First-principles data

Crystal; Symmetry; Case; Functional; N(E) within ~0.2 eV of EF [states/eV per atom]
RuNb7; I4/mmm; -; r2SCAN+SOC; 0.801
Al4Cu2AgIr; P3m1; +0.8% uniaxial deformation along [0001]; MN12-L; 0.222